Calculated properties

formula, symmetry, system, theory, result
Ag₄CuZn₅, "P4/mmm, tetragonal", "(110)-oriented surface, slab thickness = 8.3 Å", r2SCAN, average nearest-neighbour interatomic distance 2.638 angstrom; geometric slab thickness excluding atomic radii 6.594 angstrom; shortest interatomic distance d_min 2.481 angstrom
AtCaF, "P4/nmm, tetragonal", "free-standing 2D crystal, thickness of 3 layers", HSE06+D3, average nearest-neighbour interatomic distance 2.707 angstrom; distance between the outermost atomic planes 25.34 angstrom; average interlayer spacing 9.635 angstrom
O₃Y₂, -, "film, in (001) orientation,, ~13 Å thick, outermost Y replaced by Gd", PBEsol, average nearest-neighbour interatomic distance 2.211 angstrom; distance between the outermost atomic planes 11.34 angstrom; separation between a replacement atom and the closest atom in the rest of the thin film 2.108 angstrom
HfSe₈Ti₂V, "P2/m, monoclinic", "free-standing 2D crystal, 1-layer", r2SCAN+D3(BJ), average nearest-neighbour interatomic distance 2.549 angstrom; distance between the outermost atomic planes 3.111 angstrom; a 6.161 angstrom; lattice parameter b 7.127 angstrom
ordered Ga₀.₅Al₀.₅P, "R3̄m, rhombohedral", "(112̄0)-oriented surface, slab thickness = 9.6 Å", r2SCAN, average nearest-neighbour interatomic distance 2.279 angstrom; geometric slab thickness excluding atomic radii 8.078 angstrom; shortest interatomic distance d_min 2.187 angstrom
Cs2CuAuBr6, I4/mmm, "(100) surface, 15.1 Å film", HSE06, average nearest-neighbour interatomic distance 2.681 angstrom; geometric slab thickness excluding atomic radii 15.21 angstrom; shortest interatomic distance d_min 2.260 angstrom
Mo₄Ta₃, "R3̄m, rhombohedral", "(0001)-oriented surface, slab thickness = 6.5 Å", r2SCAN, average nearest-neighbour interatomic distance 2.673 angstrom; geometric slab thickness excluding atomic radii 5.211 angstrom; shortest interatomic distance d_min 2.606 angstrom
CdF₆Hf, -, "film, in (001) orientation,, ~8 Å thick, outermost F replaced by Br", PBEsol, average nearest-neighbour interatomic distance 2.104 angstrom; distance between the outermost atomic planes 9.635 angstrom; separation between a replacement atom and the closest atom in the rest of the thin film 2.501 angstrom
CHfTeZr, "P3̄m1, trigonal", "(112̄0)-oriented surface, slab thickness = 8.7 Å", r2SCAN, average nearest-neighbour interatomic distance 2.407 angstrom; geometric slab thickness excluding atomic radii 8.264 angstrom; shortest interatomic distance d_min 2.183 angstrom
ordered PbS₀.₂Se₀.₈, "I4/m, tetragonal", "(001)-oriented surface, slab thickness = 12.1 Å", r2SCAN, average nearest-neighbour interatomic distance 2.811 angstrom; geometric slab thickness excluding atomic radii 9.151 angstrom; shortest interatomic distance d_min 2.702 angstrom
LuO₂Sc, "R3̄m, rhombohedral", "(112̄0)-oriented surface, slab thickness = 8.6 Å", r2SCAN, average nearest-neighbour interatomic distance 2.052 angstrom; geometric slab thickness excluding atomic radii 6.798 angstrom; shortest interatomic distance d_min 1.977 angstrom
Au₂Ba₂Sn, "Immm, orthorhombic", "(010)-oriented surface, slab thickness = 9.6 Å", r2SCAN, average nearest-neighbour interatomic distance 3.035 angstrom; geometric slab thickness excluding atomic radii 9.178 angstrom; shortest interatomic distance d_min 2.804 angstrom
FeMg₄Rh₅, "P4/mmm, tetragonal", "(101)-oriented surface, slab thickness = 6.0 Å", r2SCAN, average nearest-neighbour interatomic distance 2.585 angstrom; geometric slab thickness excluding atomic radii 5.761 angstrom; shortest interatomic distance d_min 2.463 angstrom
CoPTe, Pca21, "(010) surface, 17.4 Å film", r2SCAN, average nearest-neighbour interatomic distance 2.336 angstrom; geometric slab thickness excluding atomic radii 16.15 angstrom; shortest interatomic distance d_min 2.194 angstrom
Cd₄S₄TeZn, "I4̄m2, tetragonal", "(100)-oriented surface, slab thickness = 8.3 Å", HSE06, average nearest-neighbour interatomic distance 2.472 angstrom; geometric slab thickness excluding atomic radii 7.321 angstrom; shortest interatomic distance d_min 2.307 angstrom
Ba2HgO2Br2, C2/m, "(010) surface, 10.6 Å film", HSE06, average nearest-neighbour interatomic distance 2.516 angstrom; geometric slab thickness excluding atomic radii 8.622 angstrom; shortest interatomic distance d_min 1.962 angstrom